rev-vdW-DF2 run on NH3 adsorbed on Mo(110) precovered with 1.1 PhMe per nm², slab cell with a surface area of 1.75 nm² (remark: this method missed its lab check on clean surfaces) finished: E_ads (negative if bound) = -0.94 eV
rev-vdW-DF2 run on clean (100) facet of TiN, ordered monolayer of the thiol C12H23F3S (R-SH → RS* + ½ H2, R = 12,12,12-trifluorododecyl), packing density 3.74 molecules/nm², 1 per supercell (remark: not checked against measurements) finished: reaction energy per molecule relative to the uncoated surface and gas-phase molecules (negative = favorable) = -2.06 eV, areal reaction energy ΔE/A (uncoated surface and gas as reference, ΔE < 0 favorable) = -7.7 eV/nm², bare-substrate work function = 3.20 eV
harmonic transition-state theory on optB88-vdW//rev-vdW-DF2 run on I loss from SiH2I2* to give SiH2I* and I* on the Si-terminated (112) facet of tetragonal-phase MoSi2 already covered by 5.6 I adatoms per nm², slab cell with a surface area of 1.24 nm² (remark: the same calculation in rev-vdW-DF2 missed its lab check on clean surfaces' barriers; the surface itself rearranges; the layer rearranges into a higher form than its reference, and a lower one may exist; an adsorbed state may be short-lived; the barrier may be far too high, as the path may not begin at the reactant's lowest pose; the search may have missed a lower arrangement of the layer) finished: 300 °C reverse rate constant per site at unit coverages, log10(k/s⁻¹) = 5.6
r²SCAN run on diffusion of the pair of substitutional Zr and a vacancy on Al sites along the Σ5 (310)[001] symmetric tilt grain boundary in CsCl-type IrAl (remark: not checked against measurements; a path might leave an antisite behind) finished: migration barrier along [1-30] = 5.90 eV, migration barrier along the easiest direction, referenced to bulk = 0.10 eV, migration barrier in the easiest direction minus the bulk's, plus the segregation energy = -2.11 eV
HSE06 ΔSCF on r²SCAN+rVV10 geometries run on hydroxylated α-Al2O3(1-102) (4.1 terminal OH/nm², 4.1 bridging OH/nm²), surface Al atom (bonded to 6 O; 1.7 Å below the adsorbate-free surface's top heavy atom) beside reacted HBr (split into Br (on Al) and H (on O)), coverage 0.82 × 10¹⁴ cm⁻² (remark: its lab check passed, but had no case like this; other products may be lower) finished: Al 2p3/2 binding energy shift relative to the substrate peak = 0.31 eV
HSE06 run on Sb substituting for the Ge atom at a dangling-bond site (three Ge back bonds) near the GeO2/Ge(001) interface, distance from interface 2 into the Ge: 1.4 Å (remark: one site in one model) finished: total spin magnetic moment (q = -2) = 0.00 μ_B, nearest-neighbor distance of the Sb atom, to Ge, charge state -2 = 2.657 Å, Q(Sb) from IAO analysis, charge state -2 = 0.26 e
HSE06-D3(BJ)//r²SCAN+rVV10 with a CCSD(T) cluster correction run on amorphous SiO2 surface bearing 1.4 free OH groups per square nanometer, etch step (*O)3Si(OH) + HF(g) + NH3(g) → (*O)3SiF + H2O(g) + NH3(g) (HF replacing OH, with NH3 as the proton's relay), scission of the 1.62 Å bond at the Si with starting Si-O bonds of 1.62, 1.63, 1.65 and 1.66 Å, in-plane cell area 1.45 nm² (remark: not checked against measurements; one patch of a glass that a learned potential made; one site of one small amorphous model; the surface is metastable, as it has a lower form) finished: co-adsorption energy of the two reactant molecules (negative if bound) = -1.28 eV, overall reaction energy (isolated reactants to isolated products) = -0.39 eV, ΔE (separated reactants → adsorbed products) = -0.82 eV, energy cost of releasing both volatile products from the surface into the gas phase = 0.43 eV
PBEsol ΔSCF on r²SCAN+rVV10 geometries run on adsorbate-free cubic-phase TaN(100) with structural distortion, Si atom (bonded to 3 Cl, and to Ta of the surface) of intact adsorbed Si2Cl6, coverage 0.65 × 10¹⁴ cm⁻² (remark: its lab check passed, but had no case like this; the thin slab distorts; the surface is metastable, as it has a lower form; partly dissociated, with a bond stretched by over 18%; the slab is probably too thin, so it may be 0.4 eV off) finished: Si 2p3/2 core-level binding energy (CLBE, Fermi-level reference, aligned to one measured peak) = 101.95 eV
LAK ΔSCF on r²SCAN geometries run on In-Ga-O in the amorphous phase (In:Ga at. ratio 1:1), Ga atom (neighbours O at 1.86, 1.88, 1.89, 1.97 and 1.98 Å; nearest metal Ga at 2.88 Å; 3.97 Å from the defect) at an O vacancy (charge +2; the missing O was bonded to 2 In and 1 Ga; nearest metals In at 2.1 Å, In at 2.7 Å, Ga at 3.0 Å, Ga at 3.0 Å and Ga at 3.2 Å) (remark: not checked against measurements; a learned potential made the glass; includes a lasting rearrangement of the glass; without the cell's charged background, about 0.2 eV higher per unit of positive charge) finished: Ga 2p core-level shift (CLS) from the mean Ga binding energy in the pristine film = -0.40 eV
HSE06 on r²SCAN geometries run on In-Zn-O in the amorphous phase (In:Zn at. ratio 2:1), In atom (bonded to 6 O at 2.10 to 2.23 Å), non-defective cell, melt-quench realization 3 (remark: such values missed their lab check, which had only other elements; a learned potential made the glass) finished: ¹¹⁵In NQCC (C_Q) = 182 MHz
PBEsol run on single Zn atom adsorbed on clean GaAs(110) (remark: the same calculation in r2SCAN+rVV10 missed its lab check on barriers) finished: Ed (hopping, easiest direction) = 0.541 eV, second-lowest directional hopping barrier for surface diffusion = 0.798 eV
HSE06 on r²SCAN geometries run on amorphous In-Ga oxide (In:Ga = 2:1), O atom (bonded to 2 In and 1 Ga; to 3 In and 1 Ga without the defect; 2.74 Å from the defect) at an O vacancy holding two H (charge +2; as one H on metal and a hydroxyl; the missing O was bonded to 1 In and 2 Ga; nearest metals Ga at 2.0 Å, Ga at 2.1 Å, In at 2.4 Å, In at 3.0 Å and Ga at 3.7 Å) (remark: such values missed their lab check; a learned potential made the glass) finished: NQCC C_Q for ¹⁷O = 5.44 MHz
HSE06 run on tetragonal AlGaSb2 (P-4m2), Sn-on-Al substitution, alloy with an ordered atomic arrangement (remark: this method missed its lab check) finished: q_max (stable charge states) = 1 e, lower limit of the stable charge states = 0.00 e
r²SCAN+rVV10 run on free-standing Hf0.5Zr0.5O2 slab (parent phase: tetragonal P42/nmc, orientation: (101), cation layers: 6), indexed on a 3.6 × 3.6 × 5.2 Å cell, Hf and Zr in alternate planes, with 2 H2O taken up on each face, doped with 2 Y for Hf and 1 O vacancy per 45 Å² cell, dopants in the outermost cation layer at the face with the higher vacuum level before doping (remark: not checked against measurements; sensitive to the arrangement of H) finished: layer-resolved mean bond-vector change on doping, cation layer 1 from the higher-E_vac face of the pristine film = 0.56 Å, layer-resolved mean bond-vector change on doping, cation layer 2 from the higher-E_vac face of the pristine film = 0.25 Å, layer-resolved mean bond-vector change on doping, cation layer 3 from the higher-E_vac face of the pristine film = 0.09 Å, layer-resolved mean bond-vector change on doping, cation layer 4 from the higher-E_vac face of the pristine film = 0.03 Å, layer-resolved mean bond-vector change on doping, cation layer 5 from the higher-E_vac face of the pristine film = 0.01 Å, layer-resolved mean bond-vector change on doping, cation layer 6 from the higher-E_vac face of the pristine film = 0.00 Å
r²SCAN ΔSCF run on In-Ga-O in the amorphous phase (In:Ga at. ratio 1:5), O atom (neighbours Ga at 1.92 Å (which has 5 O), Ga at 1.94 Å (5 O), In at 2.11 Å (5 O), Ga at 2.18 Å (5 O); 2.43 Å from the defect) at an O vacancy holding two H (charge 0; as two H on metals; the missing O was bonded to 1 In and 2 Ga; nearest metals Ga at 2.0 Å, In at 2.0 Å, Ga at 2.4 Å, Ga at 3.0 Å and Ga at 3.2 Å) (remark: not checked against measurements; a learned potential made the glass) finished: O 1s core-level shift (CLS) from the mean O binding energy in the pristine film = -0.38 eV
r²SCAN run on MgO (Fm-3m), Ga on Mg's site next to Sc on Mg's site, in its lowest form at each charge (remark: not checked against measurements) finished: defect relaxation volume for q = 0 = 14.7 Å3, lower bound over defect orientations of the formation energy change per unit tensile biaxial strain in the (001) plane, defect charge 0 = -213 meV/%, maximum dE_f/dε over defect orientations for biaxial tensile strain in the (001) plane, charge state 0 = -212 meV/%, lowest slope of formation energy vs. tensile strain among defect orientations, uniaxial stress along [110], charge 0 = -151 meV/%, strain derivative of the defect formation energy for uniaxial stress along [110] (tensile strain positive), charge state 0, maximum over defect orientations = -50 meV/%
HSE06 run on monoclinic HfO2 (P21/c), Si on Hf's site next to Sr on Hf's site, charge -1, spin 1/2, about C1 symmetry, nucleus: O with 3 Hf at 2.05 to 2.12 Å, 2.68 Å from the atom with the most spin (remark: this charge is never the stable one) finished: p-projected spin magnetization within the atom's PAW sphere = 0.015 electrons
LC-ωPBE-D3(BJ)/SMD//B3LYP-D4 run on wet-etch step hydrolysing the Ge-H bond of GeH(SiH3)2-H (SiGe cluster model) with water and assisting H3PO4, 3 extra explicit H2O, [etchant] = 1 M, direct route, no adduct (remark: this method missed its lab check; the change with temperature is unreliable; ωB97M-V's barriers for Ge and SiGe are far above those from measured etch rates) finished: log10 of the pseudo-first-order Eyring rate constant per bond in s⁻¹ at 80 °C and 1 mol/L etchant = -11.1, log10 of the pseudo-first-order Eyring rate constant per bond in s⁻¹ at 160 °C and 1 mol/L etchant = -8.4
RPBE run on a single V adatom at a close-packed step of V(110) (remark: functionals disagree on its spin) finished: energy change on moving from the terrace to the foot of the step = -0.585 eV
TASK run on V_Si near the interface of SiO2 on strain-relaxed Si0.25Ge0.75(001), in the Si0.25Ge0.75, 8.0 Å away from interface 1, site bonded to 3 germanium and 1 silicon atoms (remark: one site in one model; includes a wider rearrangement of the stack; not converged with the cell's size; the same calculation in HSE06 missed its lab check) finished: 0/-1 trap level above the Si0.25Ge0.75 valence band edge = 0.04 eV, -1/-2 trap level above the Si0.25Ge0.75 valence band edge = 0.38 eV, -2/-3 trap level above the Si0.25Ge0.75 valence band edge = 0.78 eV
HSE06 on r²SCAN geometries run on a-InGaZnO (In:Ga:Zn = 1:2:1), O atom (bonded to 1 In and 2 Ga; 3.01 Å from the defect) at an O vacancy holding one H (charge +1; as H on metal; the missing O was bonded to 2 Ga and 1 Zn; nearest metals Ga at 1.6 Å, Zn at 2.6 Å, Ga at 2.7 Å, Ga at 2.9 Å and Ga at 3.1 Å) (remark: such values missed their lab check; a learned potential made the glass) finished: NQCC C_Q for ¹⁷O = 5.01 MHz
HISS run on Ga vacancy with added 3 H near the interface of Al2O3 on GaN(0001), 3.4 Å from the Al2O3/Ga-face GaN(0001) interface (interface 1), on the GaN side (remark: one site in one model; shallow levels aren't counted; includes a wider rearrangement of the stack) finished: preferred charge state in the p-type limit (Fermi level at the GaN VBM) = 2 e, stable charge state at the CBM of GaN = 0.00 e
r²SCAN+rVV10 run on W-site Nb next to a Se-site F in an unsupported 2H-WSe2 monolayer (remark: not checked against measurements) finished: formation energy when neutral (from bcc Nb, F2 gas, bcc W and solid Se) = -3.11 eV
B2GP-PLYP-D3(BJ)//ωB97X-D3(BJ) run on gas-phase dissociative ionization e⁻ + W(C2Me2)(CO)5 → W(CO)5 + MeC≡CMe⁺ + 2 e⁻, C2Me2: 2-butyne (remark: not checked against measurements) finished: 0 K thermochemical limit for the reaction = 10.80 eV